Computed values

- clean Ru(0001), surface Ru atom (bonded to H and 9 Ru; level with the adsorbate-free surface's top heavy atom) beside intact adsorbed AlEt3, adsorbate coverage of 0.99 per nm²: r2SCAN on r2SCAN+rVV10 geometries (remark: partly dissociated, with a bond stretched by over 18%) Bader charge of Ru (ground state) 0.00 e, Bader charge of Ru (with the core hole, counting its charge) -0.27 e